First-principles data

Crystal; Method; Remark; Result
Ge/Si1−xGex (x = 0.8125) on a (110) Ge substrate; HSE06 + spin-orbit coupling; -; "conduction band discontinuity ΔEc (positive if higher in the second layer) -0.0407 eV; valence band discontinuity ΔEv (positive if higher in the first layer) 0.129 eV; calculated band gap Eg of the first layer 0.716 eV; calculated band gap Eg of the second layer 0.804 eV"
InxGa1−xP (x = 0.5)/In0.625Al0.125Ga0.25As0.125P0.875 on a (001) GaAs substrate; HSE06 + spin-orbit coupling; -; "conduction band discontinuity ΔEc (positive if higher in the second layer) -0.106 eV; valence band discontinuity ΔEv (positive if higher in the first layer) -0.0861 eV; calculated band gap Eg of the first layer 1.94 eV; calculated band gap Eg of the second layer 1.75 eV"
In0.1875Ga0.8125As0.3125P0.6875/In0.1875Al0.8125As0.3125P0.6875 on a (001) GaAs substrate; HSE06 + spin-orbit coupling; -; "conduction band discontinuity ΔEc (positive if higher in the second layer) -0.231 eV; valence band discontinuity ΔEv (positive if higher in the first layer) 0.474 eV; calculated band gap Eg of the first layer 1.74 eV; calculated band gap Eg of the second layer 1.99 eV"
β-Al1.25In0.25Ga0.5O3/β-AlInxGa1−xO3 (x = 0.5) on a (001) β-Al1.25In0.25Ga0.5O3 substrate; a dielectric-dependent hybrid + spin-orbit coupling; -; "conduction band discontinuity ΔEc (positive if higher in the second layer) -0.514 eV; calculated band gap Eg of the first layer 6.00 eV; calculated band gap Eg of the second layer 5.14 eV"
In0.625Al0.1875Ga0.1875As/InP on a (110) InP substrate; HSE06 + spin-orbit coupling; -; "conduction band discontinuity ΔEc (positive if higher in the second layer) 0.135 eV; valence band discontinuity ΔEv (positive if higher in the first layer) 0.384 eV; calculated band gap Eg of the first layer 0.865 eV; calculated band gap Eg of the second layer 1.38 eV"
GaSb/InxGa1−xSb (x = 0.3125) on a (001) In0.3125Ga0.6875Sb substrate; HSE06 + spin-orbit coupling; -; "conduction band discontinuity ΔEc (positive if higher in the second layer) -0.0829 eV; valence band discontinuity ΔEv (positive if higher in the first layer) 0.0687 eV; calculated band gap Eg of the first layer 0.296 eV; calculated band gap Eg of the second layer 0.282 eV"
ZnxCd1−xSe (x = 0.4375)/Zn0.4375Cd0.3125Mg0.25S0.125Se0.875 on a (001) InP substrate; HSE06 + spin-orbit coupling; -; "conduction band discontinuity ΔEc (positive if higher in the second layer) 0.317 eV; valence band discontinuity ΔEv (positive if higher in the first layer) 0.225 eV; calculated band gap Eg of the first layer 1.68 eV; calculated band gap Eg of the second layer 2.23 eV"
AlAs1−xSbx (x = 0.125)/GaAs1−xSbx (x = 0.0625) on a (001) GaAs0.5Sb0.5 substrate; HSE06 + spin-orbit coupling; -; "conduction band discontinuity ΔEc (positive if higher in the second layer) -0.444 eV; valence band discontinuity ΔEv (positive if higher in the first layer) -0.493 eV; calculated band gap Eg of the first layer 1.54 eV; calculated band gap Eg of the second layer 0.606 eV"
AlxGa1−xN (x = 0.1875)/In0.25Al0.125Ga0.625N on a (10−10) Al0.1875Ga0.8125N substrate; HSE06 + spin-orbit coupling; -; "conduction band discontinuity ΔEc (positive if higher in the second layer) -0.702 eV; calculated band gap Eg of the first layer 3.62 eV; calculated band gap Eg of the second layer 2.57 eV"
Zn0.125Cd0.875Te/Hg0.3125Mg0.6875S0.375Te0.625 on Zn0.25Cd0.75Te(001); HSE06 + spin-orbit coupling; -; "conduction band discontinuity ΔEc (positive if higher in the second layer) -0.237 eV; valence band discontinuity ΔEv (positive if higher in the first layer) 0.480 eV; calculated band gap Eg of the first layer 1.30 eV; calculated band gap Eg of the second layer 1.55 eV"
La0.5Y0.5Al0.25Sc0.75O3/Sr0.5Ca0.5Hf0.25Ti0.75O3 on CaZrO3(001); a dielectric-dependent hybrid + spin-orbit coupling; this method failed a lab check: barrier for electrons; conduction band discontinuity ΔEc (positive if higher in the second layer) -2.49 eV
GaAs1−xSbx (x = 0.1875)/AlAs on a (001) In0.1875Al0.8125As substrate; HSE06 + spin-orbit coupling; -; "conduction band discontinuity ΔEc (positive if higher in the second layer) 0.191 eV; valence band discontinuity ΔEv (positive if higher in the first layer) 0.762 eV; calculated band gap Eg of the first layer 0.921 eV; calculated band gap Eg of the second layer 1.87 eV"
In0.4375Al0.25Ga0.3125As0.875P0.125/In0.125Al0.125Ga0.75P on a (001) GaAs substrate; HSE06 + spin-orbit coupling; -; "conduction band discontinuity ΔEc (positive if higher in the second layer) 0.165 eV; valence band discontinuity ΔEv (positive if higher in the first layer) 0.335 eV; calculated band gap Eg of the first layer 1.30 eV; calculated band gap Eg of the second layer 1.80 eV"
In0.125Al0.875As0.25Sb0.75/In0.5Al0.5As0.5Sb0.5 on a (001) AlSb substrate; HSE06 + spin-orbit coupling; -; "conduction band discontinuity ΔEc (positive if higher in the second layer) -0.426 eV; valence band discontinuity ΔEv (positive if higher in the first layer) 0.0440 eV; calculated band gap Eg of the first layer 1.34 eV; calculated band gap Eg of the second layer 0.953 eV"
GaAs1−xSbx (x = 0.8125)/InP on a (110) In0.9375Ga0.0625P substrate; HSE06 + spin-orbit coupling; -; "conduction band discontinuity ΔEc (positive if higher in the second layer) -0.315 eV; valence band discontinuity ΔEv (positive if higher in the first layer) 1.14 eV; calculated band gap Eg of the first layer 0.575 eV; calculated band gap Eg of the second layer 1.40 eV"
AlxGa1−xN (x = 0.1875)/In0.125Al0.125Ga0.75N on a (10−10) Al0.1875Ga0.8125N substrate; HSE06 + spin-orbit coupling; -; "conduction band discontinuity ΔEc (positive if higher in the second layer) -0.408 eV; calculated band gap Eg of the first layer 3.62 eV; calculated band gap Eg of the second layer 3.01 eV"